First-principles data

| Crystal | Symmetry | Functional | Electronic dielectric constant | Refractive index n | Optical anisotropy Δn | Normal-incidence reflectance below the band gap | Electronic polarizability [Å³ per formula unit] | lab value |
|---|---|---|---|---|---|---|---|---|
| F6K2Ti | P-3m1 | HSE06 | 2.17 | 1.47 | 0.016 | 0.036 | 8.66 | refractive index 1.475 (at 589 nm) |